DFT results

1. clean (110) surface of GaAs, reaction Sb(CH3)3(g) → Sb(CH3)2* + CH3* (dissociative adsorption; Sb(CH3)2 goes to the As atom and CH3 to the Ga atom) at two bonded surface atoms (bare Ga and bare As), 1.35 nm² slab cell: r²SCAN+rVV10 d_Sb-As (new bond, final state) 2.65 Å, d_C-Ga (new bond, final state) 1.97 Å